DFT results

At the r2SCAN meta-GGA level, β-ZnB₄O₇ shows an effective mass of electrons along the crystallographic c axis of 0.50 mₑ, an electron effective mass along a of 0.75 mₑ and an electron effective mass along [010] of 0.95 mₑ.

At the r2SCAN+rVV10 level, triclinic C$_{10}$H$_9$CuN$_2$O$_8$ [P-1, no. 2] shows a CB effective mass m$_e$* at 10° from the a* direction of 5.2 mₑ and a m$_e$* (3° from [001]) of 50 mₑ.

At the r2SCAN+rVV10 level, PdNpBr6 [C2/m] shows an effective mass of electrons along the crystallographic c axis of 1.0 mₑ and an electron effective mass along [010] of 3.9 mₑ.

At the r2SCAN+rVV10 level, orthorhombic Fr$_3$PaSe$_4$ [Cmmm, no. 65] shows an effective mass of electrons along the crystallographic c axis of 2.6 mₑ and an electron effective mass along a of 14 mₑ.

At the r2SCAN meta-GGA level, Y3NbO7 [C2221] shows an effective mass of electrons along the crystallographic c axis of 0.81 mₑ, an electron effective mass along [010] of 2.4 mₑ and an electron effective mass along a of 3.7 mₑ.

At the r2SCAN meta-GGA level, orthorhombic Sr$_2$GeO$_4$ [Pnma, no. 62] shows an electron effective mass along [010] of 0.41 mₑ, an effective mass of electrons along the crystallographic c axis of 0.41 mₑ and an electron effective mass along a of 0.45 mₑ.

According to r2SCAN meta-GGA, rhombohedral ordered Na$_{0.625}$Li$_{0.375}$Cl [R-3m, no. 166] has a m$_n$* parallel to the (001) plane of 0.44 mₑ and an effective mass of electrons along the crystallographic c axis of 0.43 mₑ.

According to r2SCAN+rVV10, orthorhombic Rb$_4$AtBr$_3$ [Cmmm, no. 65] has an electron effective mass along a of 0.35 mₑ, an effective mass of electrons along the crystallographic c axis of 0.36 mₑ and an electron effective mass along [010] of 0.36 mₑ.

According to r2SCAN+rVV10, monoclinic Ca$_5$GaCl$_5$ [C2/m, no. 12] has a m$_e$* (8° from [001]) of 0.34 mₑ, a CB effective mass m$_e$* at 8° from the a* direction of 0.48 mₑ and an electron effective mass along [010] of 1.5 mₑ.

According to r2SCAN+rVV10, monoclinic K$_2$TlPaSe$_4$ [P2/m, no. 10] has an electron effective mass along [010] of 3.5 mₑ.

At the r2SCAN meta-GGA level, orthorhombic AgC$_3$O$_4$N [Pbca, no. 61] shows an electron effective mass along a of 6.3 mₑ, an effective mass of electrons along the crystallographic c axis of 6.8 mₑ and an electron effective mass along [010] of 9.8 mₑ.

At the r2SCAN+U level, monoclinic Li$_2$MnCrO$_4$ [C2/c, no. 15] shows an electron effective mass along [010] of 2.4 mₑ, an electron effective mass along a of 2.9 mₑ and an out-of-plane (⊥ ab) electron effective mass m* of 9.7 mₑ.

According to r2SCAN+rVV10, orthorhombic Li$_4$IBr$_2$Cl [Pmn2$_1$, no. 31] has an effective mass of electrons along the crystallographic c axis of 0.41 mₑ, an electron effective mass along a of 0.42 mₑ and an electron effective mass along [010] of 0.43 mₑ.

According to r2SCAN meta-GGA, monoclinic Na$_3$TbEr$_2$S$_6$ [C2/m, no. 12] has an electron effective mass along a of 0.48 mₑ, an electron effective mass along [010] of 0.48 mₑ and an out-of-plane (⊥ ab) electron effective mass m* of 0.72 mₑ.

At the r2SCAN meta-GGA level, SmMo2O7F [P2/c] shows an effective mass of electrons along the crystallographic c axis of 1.8 mₑ and an electron effective mass along [010] of 4.1 mₑ.

At the r2SCAN+U+rVV10 level, triclinic Tl$_2$MnAcCl$_8$ [P-1, no. 2] shows an electron effective mass along a of 3.8 mₑ and an electron mass 2° off the [01−1] direction of 8.9 mₑ.